DFT-PBEsol predicts that the band of the bend of OH bonded to three Al (the lower in wavenumber of 2 such; one mode per cell) at the reacting site after the step O-SiMe3* + AlMe3 → O-AlMe2* + SiMe4 (earlier: SiMe3(NMe2) binds at O-H and loses NMe2 as HNMe2) on hydroxylated α-Al2O3(0001) with a bridging OH density of 15.3 nm⁻² (cell area 1.4 nm²) (remark: such values missed their lab check in r2SCAN+rVV10; the product may have lower forms; less sure, as it couples to atoms that were held) has a harmonic wavenumber of 811 1/cm.
rev-vdW-DF2 predicts that the band of the skeletal bend at CH bonded to two C and Ru (mixed with the antisymmetric Ru-C stretch of CH bonded to two C and Ru; 2 modes per cell) at the reacting site after the step RuCp2 → Ru(C5H5)* + C5H5* on Ir(111) surface with a (2×2) overlayer of O in fcc hollows at 0.25 ML coverage (cell area 1.0 nm²) (remark: such values missed their lab check in r2SCAN+rVV10; the product may have lower forms) has a harmonic vibrational frequency (intensity-weighted average) of 563 1/cm.
DFT-PBEsol predicts that the band of the antisymmetric C-H stretch of CH3 bonded to Pt (6 modes per cell) at the reacting site after the step Pt(MeCp)Me3 → C9H15Pt* + H* (Pt(MeCp)Me3 dissociates at a C-H bond of the ring's methyl) on Ru(0001) with 0.25 ML of O in hcp hollows, (2×2) (cell area 1.0 nm²) (remark: such values missed their lab check in r2SCAN+rVV10; the product may have lower forms) has a harmonic vibrational frequency (intensity-weighted average) of 3041 1/cm.
rev-vdW-DF2 predicts that the band of the In-O stretch of OH bonded to Ga and In (mixed with the Ga-O stretch of OH bonded to Ga and In; one mode per cell) at the reacting site before the step O-H* + O-AlMe2* → (O)2AlMe* + CH4 (earlier: AlMe3 monomer binds at O-H and loses Me as CH4) on a-InGaZnO4 terminated by OH at an areal density of 6.9 nm⁻² (cell area 1.2 nm²) (remark: such values missed their lab check in r2SCAN+rVV10; one small patch, and a learned potential made the glass; less sure, as it couples to atoms that were held) has a harmonic wavenumber of 443 1/cm.
DFT-PBEsol predicts that the band of the Mo-O stretch of O bonded to Hf and Mo (one mode per cell) at the reacting site after the step O-H* + MoO2Cl2 → O-MoO2Cl* + HCl on hydroxylated m-HfO2(001) surface at a bridging OH coverage of 7.6 nm⁻² (cell area 1.1 nm²) (remark: such values missed their lab check in r2SCAN+rVV10; the product may have lower forms) has a harmonic wavenumber of 863 1/cm.
rev-vdW-DF2 gives the band of the symmetric Mo-C stretch of CH2 bonded to three Mo (mixed with the rock of CH2 bonded to three Mo; 2 modes per cell) at the reacting site after the step Me* → CH2* + H* (earlier: Me is adsorbed alone) on Mo(110) with no preadsorbed species (cell area 1.1 nm²) (remark: such values missed their lab check in r2SCAN+rVV10; the product may have lower forms) a harmonic vibrational frequency (intensity-weighted average) of 510 1/cm.
PBEsol at r2SCAN's lattice gives the titanium-fluorine pair (TiHf–FO) in zircon-type hafnium silicate (charge 0, Cs symmetry, local vibrational mode: the only one, mainly a stretch of Si-F, in a phonon gap) (remark: its lab check passed, but had no case like this) a harmonic wavenumber of 740 1/cm.
DFT-PBEsol gives the band of the O-H stretch of weakly hydrogen-bonded OH bonded to Si (the lower in wavenumber of 2 such; 2 modes per cell) at the reacting site before the step O-H* + SiMe3(OMe) → O-SiMe2(OMe)* + CH4 on SiO2(101) (α-cristobalite, 4.9 single silanols/nm²) (cell area 1.6 nm²) (remark: such values missed their lab check in r2SCAN+rVV10) a harmonic vibrational frequency (intensity-weighted average) of 3491 1/cm.
rev-vdW-DF2 predicts that the band of the Mo-O stretch of O bonded to Ga and Mo (mixed with the Ga-O stretch of O bonded to Ga and Mo; one mode per cell) at the reacting site after the step O-H* + MoO2Cl2 → O-MoO2Cl* + HCl on GaAs(110) surface with each top-layer Ga capped by one OH and each top-layer As by one H (cell area 1.4 nm²) (remark: the product may have lower forms) has a harmonic wavenumber of 835 1/cm.
r2SCAN+rVV10 gives the band of the scissor of NH2 bonded to Si (one mode per cell) at the reacting site after the step N-HfCl3* + N2H4 → N-HfCl2(NHNH2)* + HCl (earlier: HfCl4 binds at N-H and loses Cl as HCl) on (0001)-oriented β-Si3N4 with 6.0 NH2 and 6.0 NH surface species per nm² (cell area 1.5 nm²) (remark: such values missed their lab check in r2SCAN+rVV10; the product may have lower forms) a harmonic wavenumber of 1575 1/cm and a harmonic wavenumber ν̃ of the deuterated analogue (D instead of H) of 1183 1/cm.
HSE06 at r2SCAN's lattice gives the vacancy-silicon pair (VP–SiIn) in zinc blende indium phosphide (charge 0, Cs symmetry, local vibrational mode: the 2nd highest of 6) a vibrational wavenumber in the harmonic approximation using a cell with 64 sites and a single k point of 376 1/cm.
DFT-PBEsol gives the band of the antisymmetric C-H stretch of CH3 bonded to C (2 modes per cell) at the reacting site after the step Si-H* + Ru(EtCp)(dmpd) → Si-Ru(EtCp)* + Hdmpd (dmpd = 2,4-dimethylpentadienyl) on Si(100)-(2×1), with one H on each dimer atom (1.2 nm² cell) (remark: the product may have lower forms) a harmonic vibrational frequency (intensity-weighted average) of 3028 1/cm.
DFT-r2SCAN predicts that B on Ga's site next to Cd on Ga's site in wurtzite GaN in P63mc (charge -1, C1 symmetry, local vibrational mode: the highest of 7, mainly a stretch of N-B) has a harmonic wavenumber of 836 1/cm, a mode wavenumber in the harmonic approximation (defect B as B-10 rather than B-11) of 858 1/cm and a harmonic LVM frequency for ¹⁵N instead of ¹⁴N at one nitrogen located 1.57 Å from the defect boron of 829 1/cm.
rev-vdW-DF2 predicts that the band of the Ge-Cl stretch of Cl bonded to Ge (8 modes per cell) on Cl-saturated Ge(100)-2×1 (two Cl per dimer, one on each Ge) (cell area 1.3 nm²) has a harmonic vibrational frequency (intensity-weighted average) of 395 1/cm.
DFT-r2SCAN gives the silicon-germanium pair (SiLa–GeLa) in hexagonal lanthanum oxide (charge 0, C1 but nearly Cs symmetry, further mode above the host's phonon bands: the only one, largest on an O with 1 Ge, 3 La and 4 O as neighbours) a harmonic wavenumber of 564 1/cm.
r2SCAN+rVV10 predicts that the band of the rock of CH3 bonded to N (the 3rd highest in wavenumber of 3 such; 6 modes per cell) at the reacting site after the step O-H* + Hf(NMe2)4 → O-Hf(NMe2)3* + HNMe2 on Si0.5Ge0.5(100) surface with OH on the dimer Si and H on the dimer Ge, in a zigzag pattern along each row (cell area 1.2 nm²) (remark: one random arrangement of the alloy; the product may have lower forms) has a harmonic vibrational frequency (intensity-weighted average) of 1084 1/cm and a harmonic wavenumber ν̃ of the deuterated analogue (D instead of H) of 833 1/cm.
DFT-r2SCAN gives the nitrogen-nitrogen pair (NO–NO) in anatase titanium dioxide (charge +4, C2 symmetry, local vibrational mode: the only one, mainly a stretch of N-N) (remark: its lab check passed, but had no case like this) a harmonic wavenumber of 2340 1/cm and a harmonic frequency with ¹⁵N substituted for ¹⁴N at both N atoms of the defect of 2260 1/cm.
PBEsol at r2SCAN's lattice predicts that the silicon-nitrogen pair (SiY–NO) in cubic yttrium oxide (charge +2, C1 symmetry, local vibrational mode: the 3rd highest of 5, mainly a stretch of O-Si) (remark: its lab check passed, but had no case like this) has a harmonic wavenumber of 761 1/cm.
PBEsol at r2SCAN's lattice predicts that Mg on Sc's site next to N on O's site in cubic Sc2O3 in Ia-3 (charge 0, C1 symmetry, local vibrational mode: the only one) (remark: its lab check passed, but had no case like this) has a harmonic wavenumber of 770 1/cm.
RPBE at r2SCAN's lattice predicts that the oxygen-tin pair (O_i–Sn_In) in bixbyite indium oxide (charge +1, C1 symmetry, local vibrational mode: the only one found about its light atoms, mainly a stretch of O-O) (remark: its lab check passed, but had no case like this) has a harmonic wavenumber of 895 1/cm.